At the r2SCAN meta-GGA level, Ag3Sn4 (P-3m1) shows a ρ of 7.912 g/cm³, a mean nearest-neighbour (NN) spacing of 2.859 angstrom, an a-axis lattice constant of 4.273 angstrom, a unit-cell parameter c of 10.60 angstrom and an avg. NN distance at the Ag site (6 neighbors) of 2.861 angstrom.